Simulation summary

Formula	Case	Method	Remark	Work function of the uncoated surface [eV]
clean Cu(111)	ordered monolayer of the thiol C6H5F9S (R-SH → RS* + ½ H2, R = 1H,1H,2H,2H-perfluorohexyl), 2.6 molecules per nm², 1 per cell	rev-vdW-DF2	not checked against measurements	5.08